Computed values

r²SCAN gives monoclinic FeAsSe in P2_1/c, No. 14 a conduction-band effective mass of 2.44 m_0.
r²SCAN gives a film with its surfaces parallel to the (100) planes of Sr2NiO3Cl (thickness ~8 Å, V replacing the outermost Ni atoms) an EA of 3.6 eV.